DFT results

DFT (PBE) run on bcc Fe, initial structure: Fmmm finished: density = 8.170 g/cm³, mean distance to the nearest neighbour = 2.452 Å, lattice constant a = 2.831 Å, shortest distance from Fe to another atom = 2.452 Å; vs lab value: density = 7870 kg/m³ (at STP), a = 2.94 Å (δ, bcc, high-temperature phase, above 1403 C)
DFT (PBEsol) run on Mo4N3 (space group I4/mmm, #139) finished: density = 9.386 g/cm³, mean distance to the nearest neighbour = 2.109 Å, lattice constant a = 4.234 Å, lattice constant c = 8.406 Å, mean distance from the Mo site to its first shell of neighbours = 2.125 Å